According to GAM, In2Al2NAs3 (P3m1) has a density of states N(E) averaged over approximately E_F ± 0.2 eV of 0.069 states/eV per atom.
According to WC, cubic PdRuAs (No. 216) has a density of states N(E) averaged over approximately E_F ± 0.2 eV of 0.481 states/eV per atom and a mean carrier speed at the Fermi energy of 6.007 10⁵ m/s.
According to WC, cubic InPdLi2 (No. 216) has a density of states N(E) averaged over approximately E_F ± 0.2 eV of 0.371 states/eV per atom and a mean carrier speed at the Fermi energy of 8.843 10⁵ m/s.
At the PBEsol+SOC level, tetragonal NiMnCoFe3 (No. 99) (biaxial ε_∥ = -1.6%, (001) plane) shows a density of states N(E) averaged over approximately E_F ± 0.2 eV of 1.366 states/eV per atom, a maximum local spin moment of 2.686 Bohr magnetons and a maximum magnitude of the site-projected orbital moment of 0.068 Bohr magnetons.
According to DFT-PBEsol, orthorhombic Ru3W (No. 44) (uniaxially strained by -4.5% along [001]) has a density of states N(E) averaged over approximately E_F ± 0.2 eV of 0.777 states/eV per atom, a mean carrier speed at the Fermi energy of 4.930 10⁵ m/s, an E_strain of 44.45 meV per atom and a longitudinal stress in uniaxial tension (+) or compression (−) of -22.74 GPa.
According to HSEsol+SOC, rhombohedral PbMo3Nb3Ge (No. 146) (uniaxially strained by +1% along [0001]) has a density of states N(E) averaged over approximately E_F ± 0.2 eV of 0.337 states/eV per atom.
According to BEEF-vdW, monoclinic Bi5SnHg2 (No. 8) has a density of states N(E) averaged over approximately E_F ± 0.2 eV of 0.471 states/eV per atom.
At the PBEsol+SOC level, cubic NiCo7 (No. 225) shows a density of states N(E) averaged over approximately E_F ± 0.2 eV of 1.179 states/eV per atom, a maximum local spin moment of 1.641 Bohr magnetons and a maximum magnitude of the site-projected orbital moment of 0.074 Bohr magnetons.
At the DFT-PBEsol level, rhombohedral ZnSnCd3Se5 (No. 160) shows a density of states N(E) averaged over approximately E_F ± 0.2 eV of 0.133 states/eV per atom.
According to AM05, MnRhCoGe (F-43m) (-1% uniaxial strain along [111]) has a density of states N(E) averaged over approximately E_F ± 0.2 eV of 0.310 states/eV per atom, a mean carrier speed at the Fermi energy of 5.363 10⁵ m/s, a near-E_F spin polarization of 69.69 % and a maximum local spin moment of 3.243 Bohr magnetons.
According to optB88-vdW, Sr2Au3Ag4 (Fmmm) has a density of states N(E) averaged over approximately E_F ± 0.2 eV of 0.339 states/eV per atom.
At the DFT-PBEsol level, tetragonal Sn2Mn2Lu (No. 139) (remark: not the ground state) shows a density of states N(E) averaged over approximately E_F ± 0.2 eV of 1.019 states/eV per atom and a maximum local spin moment of 3.007 Bohr magnetons.
According to DFT-HSE06, trigonal ordered Zr1.5Ti0.5CSn (No. 156) (+3.6% [11-20] uniaxial strain, lateral dimensions fixed) has a density of states N(E) averaged over approximately E_F ± 0.2 eV of 0.330 states/eV per atom, an E_strain of 17.61 meV per atom and a longitudinal stress in uniaxial tension (+) or compression (−) of 8.865 GPa.
At the DFT-HSE06 level, tetragonal CuCoBa2N (No. 123) shows a density of states N(E) averaged over approximately E_F ± 0.2 eV of 0.316 states/eV per atom.
According to GAM, HfFeBC (P4/nmm) (remark: not the ground state) has a density of states N(E) averaged over approximately E_F ± 0.2 eV of 0.439 states/eV per atom, a near-E_F spin polarization of -4.21 % and a maximum local spin moment of 1.954 Bohr magnetons.
At the DFT-PBEsol level, tetragonal NiPd4Ru4 (No. 139) shows a density of states N(E) averaged over approximately E_F ± 0.2 eV of 1.428 states/eV per atom.